RhBiSe [P2₁3, No. 198], (111) plane strained biaxially by +3% by DFT (PBEsol) => strain-induced change in total energy 20.18 meV/atom, average of the two in-plane principal stresses (tension taken as positive) 5.041 GPa
KMgIrCl₆ [P312, No. 149], in the unit cell of RbMgIrCl₆ by DFT (PBEsol) => CBM effective mass 3.93 m_e
o-Ni₄B₃, under 9 GPa by DFT (PBEsol) => electronic density of states near the Fermi level (within about 0.4 eV) 0.332 states/eV per atom
VSi₂C₃ [Cm, No. 8] by MN15-L => magnetization M 0.17 μ_B/atom
MnPtNiSn [F-43m, No. 216], under 4 GPa by DFT (LDA) => magnetization M 0.98 μ_B/atom
C14 TiCr₂, (0001) plane strained biaxially by -1% by DFT (PBEsol) => theoretical Eg 0.00 eV
Pb2Hg6Se4Te3S [Fmm2] by DFT (r2SCAN) => volume per atom 33.7 Å3/atom
Fe2Ru5Si [Pbam] by DFT (r2SCAN) (remark: not the ground state) => incompressibility 265 GPa
ordered Ga₀.₂Al₀.₈N [I4/m, No. 87] by hybrid DFT (HSE06) => formation energy per atom -1.13 eV/atom
Mg₄SSe₂Te [C222, No. 21], P-4m2 site ordering by DFT (r2SCAN) => volume per atom 26.9 Å3/atom
MnFeCo₃Ni₃ [Cccm, No. 66], (001) plane strained biaxially by +2% by MEAM (force field) => strain-induced change in total energy 6.523 meV/atom, average of the two in-plane principal stresses (tension taken as positive) 4.533 GPa
ScInGa₂Se₆ [Imm2, No. 44] by hybrid DFT (HSE06) => formation energy per atom -0.83 eV/atom